Simulation summary

Q: What does GGA-PBEsol give for the (11-20) surface of SrGaAl (P-6m2) (4.4 Å film)?
A: The work function Φ is 3.11 eV.

Q: What does vdW-DF2 give for L10 ZnNi(110) surface (P4/mmm) (7.7 Å film)?
A: The work function Φ is 4.36 eV.